With PBEsol, we obtain for RbAuS2 (space group P4/mbm) a stiffness matrix element C33 of 112.1 GPa, a stiffness matrix element C44 of 10.27 GPa, a VRH Poisson's ratio of 0.285, an isotropic aggregate VP of 2.825 km s⁻¹, a polycrystalline shear wave velocity of 1.550 km s⁻¹ and a Debye temperature ΘD from the average sound velocity of 173.6 K.

Calculations on MgCaSe2 (space group R3m) with PBEsol yield a stiffness matrix element C33 of 68.31 GPa, a stiffness matrix element C44 of 1.93 GPa and a VRH Poisson's ratio of 0.430.

With PBEsol, we obtain for LuCuO2 (space group R-3m) a stiffness matrix element C33 of 319.1 GPa, a stiffness matrix element C44 of 13.89 GPa and a VRH Poisson's ratio of 0.373.

With HSE06, we obtain for YRhGe3 (space group I4mm) a stiffness matrix element C33 of 181.8 GPa, a stiffness matrix element C44 of 41.09 GPa, a VRH Poisson's ratio of 0.321, an isotropic aggregate VP of 4.879 km s⁻¹, a polycrystalline shear wave velocity of 2.506 km s⁻¹ and a Debye temperature ΘD from the average sound velocity of 314.6 K.

Calculations on Ir2InSn (space group P4/mmm) with PBEsol yield a stiffness matrix element C33 of 283.9 GPa, a stiffness matrix element C44 of 47.82 GPa, a directionally averaged bare plasma frequency of 6.152 eV, an intraband plasma energy for polarisation parallel to the basal plane of 5.082 eV, a Drude plasma energy ħω_p along the c axis of 7.866 eV and a ρ × λ (directional average) of 12.14 10⁻¹⁶ Ω m².

Calculations on MgSrCu2 (space group P63/mmc) with PBEsol yield a stiffness matrix element C33 of 60.31 GPa, a stiffness matrix element C44 of 16.00 GPa, a VRH Poisson's ratio of 0.318, an isotropic aggregate VP of 3.872 km s⁻¹, a polycrystalline shear wave velocity of 2.002 km s⁻¹ and a Debye temperature ΘD from the average sound velocity of 236.9 K.

With PBEsol, we obtain for HfSn3S7Se (space group R3m) a stiffness matrix element C33 of 82.58 GPa, a stiffness matrix element C44 of 22.90 GPa, a VRH Poisson's ratio of 0.241, an isotropic aggregate VP of 3.821 km s⁻¹, a polycrystalline shear wave velocity of 2.232 km s⁻¹ and a Debye temperature ΘD from the average sound velocity of 257.4 K.

With BEEF-vdW, we obtain for NbPtS2Se2 (space group P-3m1) (remark: doubtful: it relaxed to a cell whose proportions differ from the given one's by over 8%) a stiffness matrix element C33 of 12.69 GPa, a stiffness matrix element C44 of 2.95 GPa and a VRH Poisson's ratio of 0.255.

With HSE06, we obtain for Ta6CN2 (space group P-31m) a stiffness matrix element C33 of 524.1 GPa, a stiffness matrix element C44 of 172.2 GPa, a VRH Poisson's ratio of 0.290, an isotropic aggregate VP of 5.673 km s⁻¹, a polycrystalline shear wave velocity of 3.083 km s⁻¹ and a Debye temperature ΘD from the average sound velocity of 431.6 K.

Calculations on SrPt2Al9 (space group P6/mmm) with PBEsol yield a stiffness matrix element C33 of 117.8 GPa, a stiffness matrix element C44 of 44.73 GPa, a VRH Poisson's ratio of 0.299, an isotropic aggregate VP of 5.182 km s⁻¹, a polycrystalline shear wave velocity of 2.775 km s⁻¹ and a Debye temperature ΘD from the average sound velocity of 345.3 K.

Calculations on Pt4Cu (space group I4/m) with PBEsol yield a stiffness matrix element C33 of 320.6 GPa, a stiffness matrix element C44 of 97.90 GPa, a VRH Poisson's ratio of 0.375, an isotropic aggregate VP of 4.299 km s⁻¹, a polycrystalline shear wave velocity of 1.920 km s⁻¹ and a Debye temperature ΘD from the average sound velocity of 265.2 K.

Calculations on BaRh3B2 (space group P6/mmm) with PBEsol yield a stiffness matrix element C33 of 395.4 GPa, a stiffness matrix element C44 of 85.56 GPa, a directionally averaged bare plasma frequency of 3.649 eV, an intraband plasma energy for polarisation parallel to the basal plane of 3.228 eV, a Drude plasma energy ħω_p along the c axis of 4.372 eV and a ρ × λ (directional average) of 19.56 10⁻¹⁶ Ω m².

Calculations on Mg2Y2LuIn (space group P-3m1) with PBEsol yield a stiffness matrix element C33 of 122.0 GPa, a stiffness matrix element C44 of 27.37 GPa, a highest zone-center phonon frequency of the computed cell of 238.3 cm-1, an E_mix (ref. Mg2Y3In and Mg2Lu3In, both P-3m1) of -4.677 meV atom⁻¹, a VRH Poisson's ratio of 0.254 and an isotropic aggregate VP of 4.093 km s⁻¹.

With rVV10, we obtain for TiMo3S6Te2 (space group P3m1) a stiffness matrix element C33 of 58.09 GPa, a stiffness matrix element C44 of 10.27 GPa and a VRH Poisson's ratio of 0.271.

With PBEsol, we obtain for ZnIn2SiO6 (space group R-3) a stiffness matrix element C33 of 256.6 GPa, a stiffness matrix element C44 of 60.45 GPa, a VRH Poisson's ratio of 0.305, an isotropic aggregate VP of 6.237 km s⁻¹, a polycrystalline shear wave velocity of 3.303 km s⁻¹ and a Debye temperature ΘD from the average sound velocity of 503.8 K.

Calculations on Sr2ScAgF8 (space group I4/mmm) with PBEsol yield a stiffness matrix element C33 of 153.6 GPa, a stiffness matrix element C44 of 20.01 GPa, a VRH Poisson's ratio of 0.354, an isotropic aggregate VP of 5.039 km s⁻¹, a polycrystalline shear wave velocity of 2.393 km s⁻¹ and a Debye temperature ΘD from the average sound velocity of 330.8 K.

Calculations on Pb5S2Se3 (space group I4/mmm) with PBEsol yield a stiffness matrix element C33 of 142.0 GPa, a stiffness matrix element C44 of 18.03 GPa, a VRH Poisson's ratio of 0.266, an isotropic aggregate VP of 3.463 km s⁻¹, a polycrystalline shear wave velocity of 1.956 km s⁻¹ and a Debye temperature ΘD from the average sound velocity of 214.9 K.

With HISS, we obtain for V2CuSi (space group P4/mmm) a stiffness matrix element C33 of 356.6 GPa, a stiffness matrix element C44 of 123.7 GPa and a VRH Poisson's ratio of 0.350.

With PBEsol, we obtain for Na2MgCdAs2 (space group P-4m2) a stiffness matrix element C33 of 66.10 GPa, a stiffness matrix element C44 of 16.75 GPa, a VRH Poisson's ratio of 0.262, an isotropic aggregate VP of 3.959 km s⁻¹, a polycrystalline shear wave velocity of 2.249 km s⁻¹ and a Debye temperature ΘD from the average sound velocity of 262.2 K.

With HSE06, we obtain for Zr4In3 (space group P6/mmm) a stiffness matrix element C33 of 200.6 GPa, a stiffness matrix element C44 of 74.40 GPa, a VRH Poisson's ratio of 0.202, an isotropic aggregate VP of 5.231 km s⁻¹, a polycrystalline shear wave velocity of 3.195 km s⁻¹ and a Debye temperature ΘD from the average sound velocity of 374.6 K.

Calculations on Ba4MgCd (space group P4/mmm) with HSE06 yield a stiffness matrix element C33 of 20.11 GPa, a stiffness matrix element C44 of 8.81 GPa, a VRH Poisson's ratio of 0.210, an isotropic aggregate VP of 2.582 km s⁻¹, a polycrystalline shear wave velocity of 1.565 km s⁻¹ and a Debye temperature ΘD from the average sound velocity of 140.2 K.

With PBEsol, we obtain for Na2Li2CaP2 (space group R-3m) a stiffness matrix element C33 of 50.83 GPa, a stiffness matrix element C44 of 28.79 GPa, a VRH Poisson's ratio of 0.196, an isotropic aggregate VP of 6.190 km s⁻¹, a polycrystalline shear wave velocity of 3.805 km s⁻¹ and a Debye temperature ΘD from the average sound velocity of 467.3 K.

Calculations on SrFeIrP2 (space group I-4m2) with HSE06 yield a stiffness matrix element C33 of 118.0 GPa, a stiffness matrix element C44 of 35.98 GPa, a VRH Poisson's ratio of 0.258, an isotropic aggregate VP of 4.933 km s⁻¹, a polycrystalline shear wave velocity of 2.819 km s⁻¹ and a Debye temperature ΘD from the average sound velocity of 359.7 K.

With PBEsol, we obtain for Cd3Zn3SeTe5 (space group P3m1) a stiffness matrix element C33 of 89.45 GPa, a stiffness matrix element C44 of 14.04 GPa, a VRH Poisson's ratio of 0.336, an isotropic aggregate VP of 3.436 km s⁻¹, a polycrystalline shear wave velocity of 1.710 km s⁻¹ and a Debye temperature ΘD from the average sound velocity of 183.8 K.

With PBEsol, we obtain for Hf2Mo2C3 (space group I4/mmm) a stiffness matrix element C33 of 559.2 GPa, a stiffness matrix element C44 of 145.2 GPa, a VRH Poisson's ratio of 0.233, an isotropic aggregate VP of 6.566 km s⁻¹, a polycrystalline shear wave velocity of 3.876 km s⁻¹ and a Debye temperature ΘD from the average sound velocity of 553.6 K.

Calculations on SnGe3Si6 (space group I-4m2) with LDA yield a stiffness matrix element C33 of 141.8 GPa, a stiffness matrix element C44 of 69.10 GPa, a VRH Poisson's ratio of 0.217, a Vickers hardness HV from an empirical formula of 8.756 GPa, an isotropic aggregate VP of 6.395 km s⁻¹ and a polycrystalline shear wave velocity of 3.842 km s⁻¹.

With PBEsol, we obtain for SrCa2LaNi (space group P4/mmm) a stiffness matrix element C33 of 66.33 GPa, a stiffness matrix element C44 of 19.14 GPa, a directionally averaged bare plasma frequency of 2.647 eV, an intraband plasma energy for polarisation parallel to the basal plane of 2.438 eV, a Drude plasma energy ħω_p along the c axis of 3.022 eV and a ρ × λ (directional average) of 26.86 10⁻¹⁶ Ω m².

Calculations on Zr2PtPdAl2 (space group P-6m2) with PBEsol yield a stiffness matrix element C33 of 165.4 GPa, a stiffness matrix element C44 of 35.37 GPa, a directionally averaged bare plasma frequency of 5.086 eV, an intraband plasma energy for polarisation parallel to the basal plane of 3.336 eV, a Drude plasma energy ħω_p along the c axis of 7.440 eV and a ρ × λ (directional average) of 10.72 10⁻¹⁶ Ω m².

With PBEsol, we obtain for CaInGeH (space group P3m1) a stiffness matrix element C33 of 56.26 GPa, a stiffness matrix element C44 of 29.97 GPa, a VRH Poisson's ratio of 0.226, an isotropic aggregate VP of 4.299 km s⁻¹, a polycrystalline shear wave velocity of 2.557 km s⁻¹ and a Debye temperature ΘD from the average sound velocity of 312.7 K.

Calculations on Ca2NiPt3 (space group R-3m) with PBEsol yield a stiffness matrix element C33 of 223.2 GPa, a stiffness matrix element C44 of 50.87 GPa, a VRH Poisson's ratio of 0.304, an isotropic aggregate VP of 4.418 km s⁻¹, a polycrystalline shear wave velocity of 2.344 km s⁻¹ and a Debye temperature ΘD from the average sound velocity of 301.2 K.

With PBEsol, we obtain for Sc3Pb (space group P63/mmc) a stiffness matrix element C33 of 117.5 GPa, a stiffness matrix element C44 of 43.86 GPa, a VRH Poisson's ratio of 0.289, an isotropic aggregate VP of 4.242 km s⁻¹, a polycrystalline shear wave velocity of 2.310 km s⁻¹ and a Debye temperature ΘD from the average sound velocity of 270.8 K.

With PBEsol, we obtain for NbW5V2 (space group I4/mmm) a stiffness matrix element C33 of 464.2 GPa, a stiffness matrix element C44 of 98.84 GPa, a VRH Poisson's ratio of 0.318, an isotropic aggregate VP of 5.295 km s⁻¹, a polycrystalline shear wave velocity of 2.736 km s⁻¹ and a Debye temperature ΘD from the average sound velocity of 368.4 K.